Q: What does r2SCAN give for the Ag₂ZnSiTe₄ (102) surface in I4̄2m?
A: The adsorption energy of the undissociated H₂O molecule with the r²SCAN meta-GGA is -0.85 eV.

Q: What does r2SCAN give for the Nb₅Si₃B (101̄0) surface in P6₃/mcm?
A: The adsorption energy of the undissociated H₂O molecule with the r²SCAN meta-GGA is -0.85 eV.

Task: estimate the r2SCAN result for the Ti₇TaN₈ (100) surface in Fm3̄m.
Answer: adsorption energy of the undissociated H₂O molecule with the r²SCAN meta-GGA -0.70 eV

Q: What does r2SCAN give for the (131) surface of ScCoSi3 in Cmmm?
A: The adsorption energy of the undissociated H₂O molecule with the r²SCAN meta-GGA is -0.82 eV.

Q: What does r2SCAN give for the BaInBi (112̄0) surface in P3m1?
A: The adsorption energy of the undissociated H₂O molecule with the r²SCAN meta-GGA is -0.67 eV.

Task: estimate the r2SCAN result for the MoZn₃ (111) surface in Pm3̄m.
Answer: adsorption energy of the undissociated H₂O molecule with the r²SCAN meta-GGA -0.74 eV

Q: What does r2SCAN give for the HfTi₂ (101̄1) surface in P6/mmm?
A: The adsorption energy of the undissociated H₂O molecule with the r²SCAN meta-GGA is -1.08 eV.

Task: estimate the r2SCAN result for the ZrZn₂Ga (001) surface in P4/mmm.
Answer: adsorption energy of the undissociated H₂O molecule with the r²SCAN meta-GGA -0.90 eV

Task: estimate the r2SCAN result for the Cu₃AsS₄ (110) surface in P4̄3m.
Answer: adsorption energy of the undissociated H₂O molecule with the r²SCAN meta-GGA -0.51 eV

Task: estimate the r2SCAN result for the Ni₂PtB (010) surface in Pnma.
Answer: adsorption energy of the undissociated H₂O molecule with the r²SCAN meta-GGA -0.81 eV

Task: estimate the r2SCAN result for the (001) surface of Mg2RhIn5 in Cmcm.
Answer: adsorption energy of the undissociated H₂O molecule with the r²SCAN meta-GGA -0.26 eV

Q: What does r2SCAN give for the NbWB (111) surface in Cmcm?
A: The adsorption energy of the undissociated H₂O molecule with the r²SCAN meta-GGA is -0.93 eV.

Q: What does r2SCAN give for the Ti₄C₃N (100) surface in Pm3̄m?
A: The adsorption energy of the undissociated H₂O molecule with the r²SCAN meta-GGA is -0.58 eV.

Q: What does r2SCAN give for the Ta₈Sn (110) surface in I4/mmm?
A: The adsorption energy of the undissociated H₂O molecule with the r²SCAN meta-GGA is -0.71 eV.

Task: estimate the r2SCAN result for the (116) surface of MnZn2 in I41/amd.
Answer: adsorption energy of the undissociated H₂O molecule with the r²SCAN meta-GGA -0.45 eV

Task: estimate the r2SCAN result for the TiCo₂B₄ (112) surface in Immm.
Answer: adsorption energy of the undissociated H₂O molecule with the r²SCAN meta-GGA -0.88 eV

Task: estimate the r2SCAN result for the (112) surface of WCoB in Pnma.
Answer: adsorption energy of the undissociated H₂O molecule with the r²SCAN meta-GGA -0.99 eV

Q: What does r2SCAN give for the TiNi₄Ga₃ (110) surface in Im3̄m?
A: The adsorption energy of the undissociated H₂O molecule with the r²SCAN meta-GGA is -1.06 eV.

Task: estimate the r2SCAN result for the (10-10) surface of Tm5MgIn3 in P63/mcm.
Answer: adsorption energy of the undissociated H₂O molecule with the r²SCAN meta-GGA -1.03 eV

Task: estimate the r2SCAN result for the Zr₃N₂ (011̄2) surface in R3̄c.
Answer: adsorption energy of the undissociated H₂O molecule with the r²SCAN meta-GGA -1.00 eV

Task: estimate the r2SCAN result for the Ta₅MnRu₆ (001) surface in Immm.
Answer: adsorption energy of the undissociated H₂O molecule with the r²SCAN meta-GGA -1.09 eV

Q: What does r2SCAN give for the ThPb₃ (111) surface in Pm3̄m?
A: The adsorption energy of the undissociated H₂O molecule with the r²SCAN meta-GGA is -0.86 eV.

Task: estimate the r2SCAN result for the (121) surface of HfZr4TiSi4 in P4/m.
Answer: adsorption energy of the undissociated H₂O molecule with the r²SCAN meta-GGA -1.38 eV

Task: estimate the r2SCAN result for the C54 TiGe₂ (131) surface.
Answer: adsorption energy of the undissociated H₂O molecule with the r²SCAN meta-GGA -1.05 eV